Simulation summary

With TASK, we obtain for an O vacancy near the interface of amorphous Al2O3 on β-Ga2O3(-201) (6.0 Å into the β-Ga2O3 from interface 1) (remark: one site in one model; the same calculation in HSE06 missed its lab check) a thermodynamic transition level ε(+2/0) relative to the β-Ga2O3 VBM of 2.47 eV.